tetragonal Gd$_2$O$_2$BrCl (P4mm) was studied in r²SCAN+rVV10, where its electrons per atom (filled shells, Gd 5d) equals 1.2, its band centre from the valence band top (filled shells, Gd 5d) equals -2.31 eV, its electrons per atom (filled shells, Gd 4f) equals 7.1, its band centre from the valence band top (filled shells, Gd 4f) equals -2.49 eV, its electrons per atom (filled shells, O 2p) equals 4.8 and its band centre from the valence band top (filled shells, O 2p) equals -1.68 eV.
hexagonal CaYGa (P6$_3$/mmc) was studied in r²SCAN, where its energy of formation equals -0.47 eV per atom.
Within r²SCAN+rVV10, KTl2SbI6 (R3) is found to have a mean Bader charge (K) of 0.82 e, a mean Bader charge (Tl) of 0.62 e, a mean Bader charge (Sb) of 1.10 e and a mean Bader charge (I) of -0.53 e.
monoclinic Ca$_2$MnTa$_2$O$_8$ (C2/c) was studied in r²SCAN+U, where its net moment equals 0.00 μB per atom.